According to GGA-PBE, the (001) surface of orthorhombic PtSi (space group Pnma) (9.0 Å film) has a near-Fermi-level density of states (DOS, window half-width ≈ 0.2 eV) of 0.427 states/eV per atom.

According to GGA-PBEsol, a tungsten atom occupying a molybdenum lattice site (W(Mo)) in Ag2 Al4 Mo1 Ti1 (space group P4/mmm, #123) (substituted fraction x = 1/4) has a near-Fermi-level density of states (DOS, window half-width ≈ 0.4 eV) of 0.654 states/eV per atom, a spin polarization ratio near the Fermi energy of 13.66 %, a total spin magnetic moment of the cell of 7.404 μ_B and a maximum atom-resolved spin moment of 0.793 μ_B.